Calculations on rhombohedral Bi4TeSeS in R3m (1/1 superlattice) with rVV10 yield a formation energy of -0.27 eV per atom.
With BLYP, we obtain for rhombohedral Ni5CuSb2 in R-3m (remark: doubtful: it includes the strain energy of another functional's geometry) a formation energy of 0.09 eV per atom.
With vdW-DF-cx, we obtain for monoclinic TaNb2In in P2/m (1/1 superlattice) (remark: doubtful: it includes the strain energy of another functional's geometry) a formation energy of 0.26 eV per atom.
With r2SCAN, we obtain for orthorhombic MoW3 in Immm a formation energy of 0.00 eV per atom.
With r2SCAN, we obtain for CsGdSeS in P2/m (1 + 1 superlattice) (remark: doubtful: it includes the strain energy of another functional's geometry) a formation energy of -2.03 eV per atom.
With r2SCAN, we obtain for tetragonal Cr4Mn6AlIn in P4/mmm (1/1 superlattice) a formation energy of 0.28 eV per atom.
Calculations on Fe2Co2PtNi in P6mm (1 + 1 superlattice) with PET-OMat-S (machine-learned potential) yield a formation energy of 0.00 eV per atom.
Calculations on monoclinic BaSrPb4 in P2/m (1/1 superlattice) with vdW-DF2 yield a formation energy of -0.48 eV per atom.
With MACE-MPA-0 (machine-learned potential), we obtain for tetragonal Hf2CrCd in P4/mmm a formation energy of 0.01 eV per atom.
With SevenNet-0 (machine-learned potential), we obtain for tetragonal TaNbMo8 in P4/n (2/2 superlattice) a formation energy of -0.13 eV per atom.
With PBEsol, we obtain for CdPbP2 in I-42d a formation energy of 0.12 eV per atom.
Calculations on NdCd in Pm-3m with r2SCAN (remark: doubtful: the cells may be in different spin or electronic states, so their differences needn't come from the stated change) yield a formation energy of -0.32 eV per atom.